Simulation summary

| Crystal | Symmetry | System | Method | Remark | Result |
|---|---|---|---|---|---|
| Pt8Ni intermetallic | I4/mmm, No. 139 | - | MEAM (force field) | - | V/N 14.6 Å^3/atom |
| Zr5Se5O3 | Cm, No. 8 | - | MVS | - | electronic density of states near the Fermi level (within about 0.4 eV) 0.301 states/eV per atom |
| strontium rhodium boride (SrRh2B2) | Fddd, No. 70 | (010)-oriented surface, slab thickness = 4.7 Å | PBEsol | - | workfunction 3.84 eV |
| scandium silicide (Sc5Si6) | P2/m, No. 10 | - | r2SCAN+D3(BJ) | - | electronic density of states near the Fermi level (within about 0.4 eV) 0.408 states/eV per atom |
| FeCo2Ga | Fm-3m | - | PBEsol+DMFT | - | maximum dynamically screened moment of a d shell in the paramagnetic state 2.600 μB; max. d-shell μ_inst 2.800 μB |
| uranium iridium silicide (UIrSi3) | I4mm, No. 107 | - | PBEsol | - | V/N 16.5 Å^3/atom |
| VCu3SeS3 | R3m, No. 160 | - | PBEsol | - | directionally averaged hole effective mass (harmonic mean) 0.628 mₑ; ΔH_mix relative to Cu3VSe4 (P-43m) and Cu3VS4 (P-43m) -2.589 meV per atom |
| Ag2Cu7 | R-3 | - | PBEsol | - | c33 246.1 GPa; c44 45.45 GPa; polycrystalline Poisson's ratio ν (Hill average) 0.361; aggregate compressional wave velocity VP 4.712 km/s; aggregate shear-wave velocity VS 2.199 km/s; Debye temperature (elastic) 316.5 K |
| ordered Si0.5Ge0.5 | R3m, No. 160 | neutral Si monovacancy (site 2 of 8), 48-atom host supercell, Si-rich regime | r2SCAN | doubtful | formation energy E_f 3.16 eV |
| MgNi2In intermetallic | P63/mmc, No. 194 | (10-10)-oriented surface, slab thickness = 11.1 Å | HSE06 | doubtful: it includes the strain energy of another functional's geometry | surface energy 1.66 J/m2 |
| MgV2Ir3 intermetallic | P4/mmm, No. 123 | - | PBEsol | - | c33 284.1 GPa; c44 131.4 GPa; polycrystalline Poisson's ratio ν (Hill average) 0.287; aggregate compressional wave velocity VP 5.083 km/s; aggregate shear-wave velocity VS 2.776 km/s; Debye temperature (elastic) 382.6 K |
| YbZnSn intermetallic | - | film with its surfaces parallel to the (11-20) planes, around 9 Å in thickness | BEEF-vdW | - | electronic density of states near the Fermi level (within about 0.2 eV) 0.319 states/eV per atom |